r2SCAN + Landauer transport predicts that B solute at the bcc Mo Σ13 (431)[-111] STGB (interstitial, 3.95 solute atoms/nm²) (remark: this method missed its lab check on pure metals' clean boundaries; the solute changed the boundary's structure; may not be converged) has a Δγ_GB (specific resistance change from the clean GB) of -0.033 fΩ m², a RA product of 0.777 fΩ m², a 1 − T̄ (T̄ = mean electron transmission probability) of 47.9 % and a Landauer conductance per unit area of 0.6162 ×10¹⁵ S/m².